DFT results

V_O with 2 added H near the a-La₂O₃/a-HfO₂ interface, 0.5 Å into the a-HfO₂ from interface 1 by TASK (remark: one site in one model; a metastable level in HSE06; the glass itself may hold the carrier; includes a wider rearrangement of the stack; its depth differs with its charge; the same calculation in HSE06 missed its lab check) -> thermodynamic charge-state transition energy (+2/+1) measured from the valence band top of amorphous La₂O₃ 4.13 eV
triniobium aluminide (Nb₃Al) (space group Pm3̄n), random substitution of niobium by aluminum, c = 6.2/100 per lattice site, or 8% relative to Nb sites only, static ions, directional average by PBEsol + Kubo-Greenwood -> residual resistivity ρ0 74.3 μΩ cm, residual electrical resistivity normalized by defect concentration 12 μΩ cm per % of sites
pristine (100) facet of Cu, ordered monolayer of the phosphonic acid C6H6F9O3P (R-PO(OH)2 → RPO3H* + ½ H2, R = 1H,1H,2H,2H-perfluorohexyl), molecular coverage 2.25 nm⁻², 1 per periodic cell by rev-vdW-DF2 (remark: this kind of calculation missed its lab check; such tilts were far too large) -> tilt angle of the tails relative to the surface normal 56 degrees
CH₃CHCH adsorbed on the (010) surface of NiSi with mixed Ni/Si termination (lattice parameters b < a < c) by optB88-vdW//rev-vdW-DF2 (remark: the same calculation in rev-vdW-DF2 missed its lab check) -> ΔEf [CH₄(g)/H₂(g) reference] 1.85 eV
interstitial N at the coincidence interface of tetragonal MoSi2(110) with β-Si3N4(0001), solute coverage 1 atom per 0.53 nm², 3:1 coincidence cell, 29.9° rotation, Si₃N₄ strained 3.1% and 2.8% by DFT (r2SCAN) (remark: not checked against measurements; an idealized interface, with no sites tried inside the Si3N4) -> segregation energy at the most stable site, relative to an interstitial site in bulk MoSi₂ (negative = favourable) -4.54 eV
reaction MoO2(acac)2(g) + 11/3 O3(g) → Mo(s) + 10 CO(g) + 7 H2O(g), acac: acetylacetonate by rev-vdW-DF2 (remark: this method missed its lab check, putting depositions too far uphill) -> reaction energy (electronic) -14.25 eV, Gibbs free energy of reaction at 200 °C and 1 bar partial pressure of each gas -24.02 eV, Gibbs free energy of reaction at 300 °C and 1 bar partial pressure of each gas -25.93 eV, Gibbs free energy of reaction at 400 °C and 1 bar partial pressure of each gas -27.81 eV
bare α-quartz SiO2(0001), closed by siloxane bridges, reaction SiH2(NEt2)2 → SiH2(NEt2)* + NEt2* (dissociative adsorption), 1.44 nm² cell by HSE06-D3(BJ)//r²SCAN+rVV10 with a ωB97M-V cluster correction (remark: r2SCAN+rVV10 missed its lab check on barriers; another bond may react more easily; may be largely strain; the saddle may be that of another motion) -> reverse barrier 0.00 eV
ferroelectric orthorhombic (Pca2_1) Hf₀.₅Zr₀.₅O₂(111) sandwiched between short-circuited Pt(111) electrodes, 6 cation planes thick, ordered alloy, fcc Pt strained to fit the film, abrupt single-domain model, polarization counted from cubic fluorite, with 1/2 O added and 1/2 H added for each outermost cation at its top interface, at the bottom electrode by r²SCAN+rVV10 (remark: this method missed its lab check; an electrode reconstructed; includes any change in the interface's bonding) -> change in electron barrier height on polarisation reversal (pointing away from the electrode minus towards it) 0.14 eV, λ_eff 0.021 Å
TaAl3 (space group I4/mmm), D022 structure, under a constant hydrostatic tension of 2 GPa, in shear on (001) along [010], other stresses relaxed, stress and strain counted from the hydrostatic state by DFT (r2SCAN) -> strain perpendicular to the slip plane at a shear strain of 1.4% 0.0 %, strain perpendicular to the slip plane at a shear strain of 3.5% 0.1 %, strain perpendicular to the slip plane at a shear strain of 7% 0.4 %, strain perpendicular to the slip plane at a shear strain of 10.5% 1.0 %, strain perpendicular to the slip plane at a shear strain of 14% 1.7 %, strain perpendicular to the slip plane at a shear strain of 17.5% 2.5 %
gas-phase protolysis Ni(CH2CHCH2)Cp + (CH3)3CNH2 → Ni((CH3)3CNH)Cp + CH3CHCH2 by transition-state theory with Eckart tunneling on PBE0-D3(BJ)//ωB97X-D3(BJ) (remark: the same calculation in ωB97M-V missed its lab check on rates; needs a change of spin, so may be far slower) -> log10 of the high-pressure-limit rate constant (cm³ molecule⁻¹ s⁻¹) for the triplet pathway at 100 °C -24.6, log10 of the high-pressure-limit rate constant (cm³ molecule⁻¹ s⁻¹) for the triplet pathway at 200 °C -22.6, log10 of the high-pressure-limit rate constant (cm³ molecule⁻¹ s⁻¹) for the triplet pathway at 300 °C -21.2, log10 of the high-pressure-limit rate constant (cm³ molecule⁻¹ s⁻¹) for the triplet pathway at 400 °C -20.2
hydroxylated monoclinic HfO2(-111), with 2.3 terminal OH and 2.3 bridging OH per nm², then modified (OH replaced by F: 3.1 per nm²), recoil ejection of HfF from the surface, kick along the outward normal to the group HfF as a whole with ligands that it shared with its neighbours, which has 6 Hf-O and 1 F-Hf bonds to the surface and whose Hf lies 2.66 Å below the highest atom, 1.31 nm² cell at 0 K, one trajectory after a recoil of 22.49 eV, the departing fragment being the kicked atoms with any ligands that hung on them, less any that have broken away by r²SCAN molecular dynamics (remark: may be off, as the trajectory didn't conserve energy well) -> decelerating force on the departing fragment at 100.3 fs 3.74 eV/Å, decelerating force on the departing fragment at 121.3 fs 3.66 eV/Å, decelerating force on the departing fragment at 145.3 fs 1.93 eV/Å, decelerating force on the departing fragment at 173.8 fs -0.40 eV/Å, decelerating force on the departing fragment at 200.8 fs 0.39 eV/Å, decelerating force on the departing fragment at 229.3 fs 0.26 eV/Å
interfacial diffusion of Ti at the Cu(111)/TaN(0001) coincidence interface with Ta-terminated WC-type TaN, 4:3 heterointerface supercell, azimuthal angle 30°, misfit strain of -0.6% and -0.6% accommodated in TaN by RPBE (remark: the same calculation in r2SCAN missed its lab check; an idealized interface) -> energy of Ti in the substitutional position above its ground-state configuration there 0.00 eV, energy of the Ti_Cu–V_Cu pair relative to the most stable Ti state there 0.50 eV
amorphous In-Ga-Zn oxide (In:Ga:Zn = 10:1:1), In atom (bonded to 6 O; 3.75 Å from the defect) at interstitial H (charge -1; as a hydroxyl; nearest metals In at 2.4 Å, In at 2.7 Å, In at 2.8 Å, Ga at 2.9 Å and In at 3.4 Å) by HSE06 on r²SCAN geometries (remark: such values missed their lab check, which had only other elements; a learned potential made the glass; the structure isn't a minimum in HSE06; it may ionize in a larger cell; metals trap two of the electrons, and in HSE06 such forms are almost never as stable as charge +1; includes a lasting rearrangement of the glass) -> quadrupole coupling constant C_Q of ¹¹⁵In 165 MHz
adsorbate-free InSb(110), reaction AsH3(g) → AsH2* + H* (dissociative adsorption; AsH2 goes to the In atom and H to the Sb atom) at two bonded surface atoms (bare In and bare Sb), 1.80 nm² surface cell by transition-state theory on RPBE//r²SCAN+rVV10 (remark: r2SCAN+rVV10 missed its lab check on barriers) -> log rate (base 10, s⁻¹ per free site) with the gas at 1 Torr as the initial state, at 300 °C -6.7, log rate (base 10, s⁻¹ per free site) with the gas at 1 Torr as the initial state, at 400 °C -5.2, log rate (base 10, s⁻¹ per free site) with the gas at 1 Torr as the initial state, at 500 °C -4.1
Si(NH₂)₂(OH)-NH₂ + 2 HF reaction in water (Si–N cleavage, silicon nitride cluster model), 3 extra explicit H2O, [preassociated etchant] = 1 M, associative mechanism by ωB97M-V/SMD//B3LYP-D4 (remark: this method missed its lab check) -> ΔG of the product complex vs. separated reactants (25 °C) -122.0 kJ/mol
wurtzite AlN (space group P63mc), Sc on Al's site next to a vacancy of Al, net spin 3 μB at charge 0 and 2 μB at charge -1 by DFT (r2SCAN) (remark: the spin is unsure; such barriers missed their lab check, and real ones can be far lower) -> classical thermal barrier for hole capture from the 1D configuration-coordinate model, starting charge state -1 0.42 eV, Marcus activation energy for hole capture by the defect in charge state -1 0.25 eV
solid C15H30N3O6Sb (SMILES CCN(CC)C(=O)[O][Sb]([O]C(=O)N(CC)CC)[O]C(=O)N(CC)CC), molecular crystal, space group R3̄, Z = 2 in the primitive cell by rev-vdW-DF2 (remark: this method missed its lab check on differences between like compounds; probably too high, as the crystal has no thermal expansion or disorder) -> sublimation entropy ΔS_sub at 298 K and 1 bar 328 J/(mol K)
C adatom over second-layer C, dangling bond backed by three Si, near the SiO₂ interface on polar 4H-SiC, 0.5 Å into the amorphous SiO2 from interface 1, the Si face, (0001), of 4H-SiC against SiO2, total charge 0, reaction: among the atoms of C• + H2O, a step that breaks Si-C and O-H and forms C-H by HSE06 + transition-state theory with a kT/h prefactor (remark: one path at one site in one model; a more direct path may be much lower; not checked against measurements) -> log10(k_reverse [s⁻¹]) at 125 °C, incl. ZPE -28.3, log10(k_reverse [s⁻¹]) at 400 °C, incl. ZPE -11.2
isolated Nb atom on bare Si(100) with tilted surface dimers in p(2×2) order by r²SCAN+rVV10 (remark: this method missed its lab check on metal adatoms) -> adsorption energy referenced to the isolated gas-phase atom (negative if bound) -5.746 eV
I loss from cyclic CH(SiI₃)CHCHCHCH* to cyclic CH(SiI₂)CHCHCHCH* and adsorbed I on Si-terminated Mo₅Si₃(110) by rev-vdW-DF2 (remark: an earlier saddle may be higher) -> dTS(I-Si), breaking bond 3.25 Å, ν_imag of the transition state (magnitude, slab frozen) 13 cm⁻¹, Bader charge on the adsorbate in the transition state (net) -1.51 e, ZPVE correction to the forward barrier height -0.03 eV
decomposition of surface-bound SiH₃Cl to surface-bound SiH₂Cl and H on Si-terminated PtSi(011) (b < a < c) bearing an F precoverage of 5.1 per nm², surface cell area 1.58 nm² by rev-vdW-DF2 (remark: this method missed its lab check on clean surfaces' barriers; any barrier to entering the layer is left out; the top lies below the separated reactants or products) -> transition-state energy referenced to the vapour-phase reactant 0.10 eV
bis(cyclopentadienyl)magnesium adsorbed on a bare Al(111) slab, adsorbed as the whole molecule, 0.91 per square nanometre by r²SCAN+rVV10 -> work function shift upon adsorption -0.46 eV
amorphous oxide with a metal composition of In:Ga:Zn = 3:1:1, O atom (bonded to 3 In and 1 Ga; 3.02 Å from the defect) at an O vacancy holding one H (charge -1; as H on metal; the missing O was bonded to 4 In; nearest metals In at 2.2 Å, In at 2.3 Å, In at 2.5 Å, In at 2.6 Å and Ga at 3.5 Å) by DFT (r2SCAN) (remark: not checked against measurements; a learned potential made the glass; it may ionize in a larger cell; metals trap two of the electrons, and in HSE06 such forms are almost never as stable as charge +1; without the cell's charged background, about 0.2 eV higher per unit of positive charge; with the core hole its sign may differ) -> initial-state contribution to the O 1s binding energy shift from the average over O atoms in the defect-free film 0.26 eV, O 1s binding energy shift in the initial-state approximation, relative to the same atom without the defect 0.19 eV
C on O's site with added H near the interface of amorphous HfO2 on amorphous InGaZn4O7, 0.2 Å into the amorphous HfO2 from interface 1 by HISS (remark: one site in one model; a metastable level in HSE06; the glass itself may hold the carrier; the passivant doesn't stay bonded at the defect; includes a wider rearrangement of the stack; the same calculation in HSE06 missed its lab check) -> thermodynamic charge-state transition energy (+4/+3) measured from the valence band top of amorphous InGaZn₄O₇ 3.04 eV, thermodynamic charge-state transition energy (+2/+1) measured from the valence band top of amorphous InGaZn₄O₇ 3.05 eV
amorphous indium-gallium oxide (3:1 In:Ga), O atom (bonded to 2 In and 1 Ga; 3.60 Å from the defect) at an O vacancy (charge +2; the missing O was bonded to 3 In and 1 Ga; nearest metals In at 2.1 Å, In at 2.2 Å, In at 2.6 Å, Ga at 2.6 Å and In at 3.6 Å) by LAK on r²SCAN geometries (remark: such values missed their lab check; a learned potential made the glass) -> NQCC C_Q for ¹⁷O 3.61 MHz
amorphous In-Zn oxide (In:Zn = 1:2), O atom (neighbours Zn at 1.86 Å (which has 3 O), Zn at 1.90 Å (4 O), Zn at 1.94 Å (4 O); 3.28 Å from the defect) at an O vacancy (charge 0; the missing O was bonded to 1 In and 3 Zn; nearest metals In at 1.3 Å, Zn at 1.7 Å, Zn at 2.4 Å, Zn at 2.6 Å and Zn at 3.5 Å), 1 eV broadening, energy scale calibrated to ZnO's measured peak by r²SCAN with a full core hole (remark: such values missed their lab check; a learned potential made the glass) -> O K-edge onset energy (σ = 0.25 Mb) 531.19 eV, E_centroid (O K-edge XAS, 528–548 eV) 538.43 eV, E_peak (O K-edge XAS, peak 1 of 3) 536.7 eV, energy position of oxygen K-edge XANES peak 2 of 3 541.5 eV, position of the 3rd of 3 oxygen K-edge X-ray absorption peaks 545.4 eV
otherwise H-terminated Ge(001)-(2×1), reaction F* + H* → HF(g) (recombinative desorption) at facing atoms of two dimer rows (Ge-F and Sn-H), 2.56 nm² surface cell by HSE06-D3(BJ)//r²SCAN+rVV10 (remark: not checked against measurements; a state with two lone dangling bonds may have a lower, spin-polarized form) -> reaction energy including product desorption 1.64 eV, ΔE_rxn (adsorbed products, before desorption) 1.31 eV, E_des of the gaseous product 0.33 eV
N vacancy with added H and F near the interface of Al2O3 on GaN(0001), in the GaN, 1.5 Å away from interface 1 with Al₂O₃, gallium face (0001) by hybrid DFT (HSE06) (remark: one site in one model; the defect moves or rebonds away from this site; includes a wider rearrangement of the stack; a lower state of another sort isn't counted; its depth differs with its charge; not checked against measurements) -> energy to remove the bound H and F as free atoms at constant charge +3 6.49 eV, binding energy (positive if bound) relative to a free H atom and a free F atom (Fermi level at the VBM of GaN) 6.49 eV
interstitial H near the interface of amorphous Al2O3 on monolayer MoS2, 1.0 Å into the amorphous Al2O3 from interface 1, bonded to 1 O at charge +1, bonded to 1 S at charge -1, Fermi level at the VBM of monolayer MoS2, against H2 molecules by HSE06+D3(BJ) (remark: one site in one model; its depth differs with its charge; not checked against measurements) -> formation energy, charge state -1 3.23 eV
H penetration into Ru(101̄1), 1.5 × 10¹⁴ H atoms/cm², migration from the most favorable site no deeper than 2.15 Å to the most favorable one 2.15–4.3 Å deep by rev-vdW-DF2 (remark: this method missed its lab check) -> overall ΔE‡ (no ZPE correction) 0.37 eV, ΔE_ZPE (transition state minus initial state) 0.05 eV, pre-exponential factor at 300 °C 8.6e+12 s⁻¹
amorphous indium-gallium oxide (1:1 In:Ga), In atom (bonded to 6 O; 3.57 Å from the defect) at interstitial H (charge +1; as a hydroxyl; nearest metals Ga at 2.3 Å, Ga at 2.4 Å, Ga at 2.7 Å, Ga at 2.8 Å and In at 2.9 Å) by DFT (r2SCAN) (remark: not checked against measurements; a learned potential made the glass; without the cell's charged background, about 0.2 eV higher per unit of positive charge; with the core hole its sign may differ) -> initial-state contribution to the In 1s binding energy shift from the average over In atoms in the defect-free film -0.36 eV, In 1s binding energy shift in the initial-state approximation, relative to the same atom without the defect 0.02 eV
SiH(GeH₃)₂-GeH₃ + HF₂⁻ + NH₄⁺ reaction (aqueous, Si-Ge cleavage, SiGe cluster model), 3 extra explicit H2O, [preassociated etchant] = 1 M, associative mechanism by ωB97M-V/SMD//B3LYP-D4 (remark: this method missed its lab check; the change with temperature is unreliable; ωB97M-V's barriers for Ge and SiGe are far above those from measured etch rates) -> ΔG‡(80 °C, largest rise from reactants or any earlier minimum) 106.1 kJ/mol, log10 of the pseudo-first-order Eyring rate constant per bond in s⁻¹ at 80 °C and 1 mol/L preassociated etchant -2.8